When S5 Sb1 Sc6 [C2/m, no. 12] is calculated with r²SCAN, the E_form is -1.89 eV per atom.